formula	system	method	remark	result
SrTiO3-based perovskite alloy with 1 La on the Sr sublattice and 1 Al on the Ti sublattice per 4 formula units	lowest arrangement found, (110) film clamped to the lattice of SrRuO3, space group P1, pseudocubic axes a ≤ b, single domain at 0 K and fixed strain	r2SCAN+rVV10 with PBEsol's Born charges and ε∞	this method missed its lab check; functionals disagree on how polar it is; for one orientation of the dopants; the cell is polar, so this may be a frozen ferroelectric's response; its symmetry isn't settled; omits the quantum motion that keeps real SrTiO3 non-polar	permittivity between fields of ±1 MV/cm (normal to the film) 120; polarization induced by 1 MV/cm (normal to the film, in the stiffer sense) 9.26 μC/cm²; energy density stored at 1 MV/cm (normal to the film, in the stiffer sense) 3.80 J/cm³
SiH3 adsorbed on bare NiSi(010), in the setting Pnma, whose b is the shortest axis	coverage 0.89 per nm², reacted: split into SiH2 (on Ni and Si) and H (on Si), 1 Si-H bond opened	vdW-DF2	not checked against measurements; the thin slab distorts; the surface is metastable, as it has a lower form; other products may be lower	reactive adsorption energy from the gas (negative if exothermic) -2.49 eV
NH* → H* + N* on Mo(111)	-	RPBE//rev-vdW-DF2	-	activation barrier from the adsorbed reactant 0.75 eV
amorphous oxide with a metal composition of In:Ga:Zn = 1:3:2	O atom (bonded to 1 In, 1 Ga and 1 Zn at 1.81 to 2.09 Å), defect-free, quenched sample 4	LAK on r2SCAN geometries	such values missed their lab check; a learned potential made the glass	quadrupole coupling C_Q of ¹⁷O 4.71 MHz